We ran RPBE on rescaled r2SCAN geometries on P at a vacancy trap site in palladium (Pd) (#225) (equilibrated vacancies, P_PH3 = P_H2 = 1 bar, provided no compound phase forms) (remark: not checked against measurements; run without spin, though r2SCAN would give the crystal moments; beyond the dilute limit, so only a formal value) and found that its log10 of the phosphorus solubility (atoms per host atom) at 100 °C is 13.2, its log10 of the phosphorus solubility (atoms per host atom) at 400 °C is 8.4 and its log10 of the phosphorus solubility (atoms per host atom) at 800 °C is 6.3.
When a neutral B atom on Al's site in bare AlN(11-20) surface (A = 1.07 nm² per surface cell) is calculated with HSE06-D3(BJ)//r2SCAN+rVV10 (remark: r2SCAN+rVV10 missed its lab check), the ΔE_seg, 5th atomic layer → surface layer (< 0 if favourable) is -2.46 eV, the E_seg from atomic layer 5 to atomic layer 2 (negative if favourable) is -0.33 eV, the segregation energy from the fifth to the third atomic layer (negative if favorable) is -0.03 eV and the segregation energy from the fifth atomic layer to the fourth atomic layer (negative if favourable) is -0.09 eV.
When a defect pair of O-site C and Al-site Y in α-aluminum(III) oxide (charge +3, spin 1/2, about C1 symmetry, nucleus: O with 4 Al at 1.84 to 2.00 Å, 2.57 Å from the atom with the most spin) is calculated with PBEsol on HSE06 geometries, the ¹⁷O A_iso is -7.18 MHz, the ¹⁷O anisotropic hfi parameter (A∥ − a)/2 is -6.10 MHz, the ¹⁷O NQCC is 2.62 MHz and the local spin population from Voronoi analysis is 0.036 electrons.
When a defect pair of Hf-site Ba and Hf-site Ta in monoclinic hafnium(IV) oxide (#14) (net spin moment: 1 μB for charge 0, 0 μB for charge -1, metastable defect configuration for charge -1) is calculated with DD-r2SCAN + one-dimensional multiphonon theory with HSE06 coupling (remark: one charge is never the lowest (negative U); the host also self-traps holes; from an extrapolated curve; such values missed their lab check badly, and real capture can be far faster), the direct multiphonon hole capture cross-section at room temperature, charge state -1 is 2.9e-15 cm².
We ran r2SCAN on F on O's site next to Zr on La's site in hexagonal La2O3 (P-3m1) (charge 0, on the O site with 6 La at 2.73 Å) and found that its Bader charge of one O atom 2.0 Å from the defect center is -1.38 e, its Bader charge of one O atom 2.1 Å from the defect center is -1.39 e, its Bader charge of one O atom 2.5 Å from the defect center is -1.43 e, its Bader charge of one La atom 3.0 Å from the defect center is 2.10 e, its mean Bader charge on 2 La atoms at 3.1 Å from the defect centre is 2.09 e and its Bader charge of one O atom 3.3 Å from the defect center is -1.37 e.
When the surface step cod* → cyclo[CH2CH2CHCHCH2CHCHCH]* + H* on Ir(100) (cod: 1,5-cyclooctadiene) is calculated with rev-vdW-DF2, the carbon-hydrogen distance in the activated complex (bond being broken) is 1.18 Å, the absolute value of the transition-state imaginary frequency, frozen slab is 189 cm-1, the q_Bader(ads) at the TS is -0.09 e and the ZPE correction to E_a,fwd is -0.05 eV.
When Zn-site Sr in zinc-blende ZnSe (#216) is calculated with HSE06 (remark: not converged with the cell's size; the host's gap may be too narrow), the E(0/+1) - E_VBM is 0.19 eV and the E_CBM - E(0/+1) is 2.23 eV.
When an O atom (in C4H12NO3Si; bonded to O and Si) of the adsorbed product of the step O-SiMe2(NMe2)* + O3 → O-SiMe(NMe2)(OOOMe)* (earlier: SiMe2(NMe2)2 binds at O-H and loses NMe2 as HNMe2) on (101)-oriented α-cristobalite SiO2 with a single-silanol surface concentration of 4.9 × 10¹⁴ cm⁻² (coverage = 0.61/nm2) is calculated with r2SCAN ΔSCF on r2SCAN+rVV10 geometries (remark: its lab check passed, but had no case like this; the product may have lower forms), the O 1s initial-state shift vs. the substrate line is 0.62 eV.
When a surface Zr atom (bonded to 6 O, and to P of the adsorbate; 1.6 Å below the adsorbate-free surface's top heavy atom) beside intact adsorbed PH3 on hydroxylated (-111) surface of monoclinic ZrO2 with 4.5 bridging OH groups per nm² (coverage = 0.75/nm2) is calculated with PBEsol ΔSCF on r2SCAN+rVV10 geometries (remark: its lab check passed, but had no case like this; its calibration, in a metal, may not carry over; less sure for a transition metal in a compound), the Zr 3d5/2 binding energy (referenced to the vacuum level of the adsorbate-free surface, calibrated to one measured line) is 185.53 eV.
We ran HSE06-D3//r2SCAN+rVV10 on EtSH adsorbed on GaAs(110), with one OH on each top Ga and one H on each top As (adsorbed without dissociation, 0.74/nm²) (remark: not checked against measurements; the surface is metastable, as it has a lower form; at best metastable, as a reacted form is lower in r2SCAN+rVV10) and found that its adsorption energy (negative if bound) is -0.61 eV.
When an H atom (neighbours Ga at 1.58 Å (which has 4 O), Ga at 1.93 Å (4 O); nearest O at 2.26 and 2.34 Å) at interstitial H (charge -1; as H on metal; nearest metals Ga at 1.6 Å, Ga at 1.9 Å, Ga at 2.6 Å, Ga at 2.9 Å and Ga at 3.0 Å) in amorphous In-Ga oxide (In:Ga = 1:5) is calculated with r2SCAN (remark: such values missed their lab check, which had only other elements; a learned potential made the glass; usually not the lowest form at this charge), the ²H quadrupole coupling constant C_Q is 0.068 MHz and the η_Q is 0.50.
We ran r2SCAN on V migration by the vacancy mechanism in Ni3Si (Pm-3m) (on Ni's site, paired with a vacancy of Ni) (remark: not checked against measurements) and found that its solute–vacancy binding energy (positive = attractive) is 0.06 eV.
We ran r2SCAN+rVV10//rev-vdW-DF2 on bond cleavage in Si3H8* yielding SiH3SiH2SiH2* and H* on the Co/Si-terminated (100) facet of CoSi decorated with Si adatoms at 13.7 nm⁻² (in-plane cell area 1.17 nm²) (remark: the same calculation in rev-vdW-DF2 missed its lab check on clean surfaces' barriers; the slab's lower magnetic state isn't used) and found that its activation energy (E_a) relative to the adsorbed reactant state is 0.69 eV, its reverse reaction barrier with respect to separately adsorbed products is 1.80 eV and its transition-state energy referenced to the vapor-phase reactant is 0.13 eV.
We ran r2SCAN+rVV10 on the removal of one surface atom as SiH4(g) on 4H-SiC(0001), with one H on each top Si atom, after adsorbing 12.2 H per nm² (0.98 nm² cell) (remark: not checked against measurements; a rebuilt layer, which a real surface needn't reach; an upper bound; on the hexagonally stacked one of this polytype's two terraces) and found that its energy required for removal at the least strongly held site found, any ligands being taken from the surface is 0.55 eV.
We ran r2SCAN on an extra Ir atom in PSG with P:Si = 1:8 (charge state q = 0, arithmetic mean over cells) (remark: the glass is a bond-switching model) and found that its Bader charge of Ir at the transition state of migration is 0.06 e, its net spin moment at the migration saddle point is 1 Bohr magnetons, its nearest-neighbour distance of Ir at the migration saddle point is 2.04 Å and its strain energy of the glass at the transition state of migration is 1.51 eV.
We ran r2SCAN on an O atom (bonded to 5 Zn; 3.83 Å from the defect) at an O vacancy holding one H (charge -1; as H on metal; the missing O was bonded to 4 Zn; nearest metals Zn at 1.6 Å, Zn at 1.8 Å, Zn at 1.8 Å, Zn at 2.5 Å and Zn at 3.4 Å) in amorphous Ga-Zn-O with Ga:Zn = 1:5 (remark: not checked against measurements; a learned potential made the glass; metals trap two of the electrons, and in HSE06 such forms are almost never as stable as charge +1; without the cell's charged background, about 0.2 eV higher per unit of positive charge; with the core hole its sign may differ) and found that its initial-state oxygen 1s core-electron binding energy minus its mean value in the film without defects is -0.45 eV and its initial-state ΔBE(O 1s) vs. the same atom without the defect is -0.04 eV.
When the product complex of the vapor-phase ligand redistribution Al(CH3)2Cl + BBr3 → Al(CH3)BrCl + BBr2CH3 (singlet spin state) is calculated with ωB97M-V//ωB97X-D3(BJ) (remark: not checked against measurements), the H − H(separated reactants) at 298 K is -150.4 kJ mol⁻¹.
When an N vacancy with added Cl near the Al2O3/Al0.25Ga0.75N(0001) interface (1.5 Å inside Al0.25Ga0.75N from interface 1, Al2O3/Al0.25Ga0.75N on the (0001) Ga face) is calculated with HSE06 (remark: one site in one model), the net spin magnetic moment in charge state +2 is 0.00 Bohr magnetons, the d_min of the Cl atom (bond to Al, q = +2) is 2.332 Å and the intrinsic atomic orbital (IAO) partial charge of Cl in charge state +2 is 0.03 e.
When ordered Ag-for-Mo substitution (1 per 16 Mo sites) in molybdenum (Mo) (#229) (charge-neutral Mo15Ag cell with Pm-3m symmetry, uniaxial tensile loading along [100], all other stress components relaxed to zero) is calculated with r2SCAN, the strain energy at 1% tensile strain is 1.5 meV atom⁻¹, the strain energy at 2.5% tensile strain is 9.4 meV atom⁻¹, the strain energy at 5% tensile strain is 35.3 meV atom⁻¹, the strain energy at 7.5% tensile strain is 74.2 meV atom⁻¹, the strain energy at 10% tensile strain is 122.6 meV atom⁻¹ and the strain energy at 11.2% tensile strain is 148.8 meV atom⁻¹.
We ran PBE0-D3(BJ)//ωB97X-D3(BJ) on the gas-phase ligand exchange ReCl5 + AlH(CH3)2 → ReHCl4 + Al(CH3)2Cl (remark: not checked against measurements; strong spin-orbit coupling is left out) and found that its enthalpy of reaction at 298 K is -109.5 kJ mol⁻¹.
When an N vacancy with 2 H atoms added near the interface between SiO2 and the polar faces of GaN (1.3 Å inside GaN from interface 1, SiO2/GaN on the (0001) Ga face) is calculated with r2SCAN (remark: one site in one model; the defect moves or rebonds away from this site; includes a wider rearrangement of the stack; an unsure charge correction; its depth differs with its charge; not checked against measurements), the binding energy (positive if bound) relative to 2 separate atoms of interstitial H 4.8 Å into the GaN (Fermi level at mid-gap of GaN) is 2.33 eV.
When Mg-site Er in normal spinel magnesium aluminium oxide is calculated with DD-RSH-CAM (remark: a lower state may be missing; a further charge may be stable; this method missed its lab check), the lowest stable charge state q is -1 e.
We ran r2SCAN on r2SCAN+rVV10 geometries on 2H-WS2 (P63/mmc) with Os on 4.17% of the W sites (7.7×10²⁰ cm⁻³) (bulk layered crystal, periodic array of neutral dopants, at the undoped r2SCAN+rVV10 lattice, site symmetry mm2, no spin-orbit coupling) (remark: not checked against measurements; the valence band edge is ill-defined) and found that its centre of the Os d level in the conduction band measured from the top of the valence band is 1.35 eV, its lower edge of the Os d level in the conduction band relative to the VBM is 1.09 eV, its upper limit of the conduction-band Os d level above the valence band maximum (VBM) is 1.50 eV, its electron filling of the osmium d level resonant with the conduction band is 0.0 % and its projection of the conduction-band Os d level onto the Os atom is 33 %.
We ran detailed balance with unit sticking on r2SCAN+rVV10//rev-vdW-DF2 on Al(C2H5)2Cl adspecies on the Al termination of Al3Ta(110) (remark: the same calculation in rev-vdW-DF2 missed its lab check on binding energies; some starts fell apart, so it may be short-lived) and found that its common logarithm of the desorption rate coefficient k_des in s⁻¹ at 200 °C is -1.1 and its common logarithm of the desorption rate coefficient k_des in s⁻¹ at 300 °C is 2.2.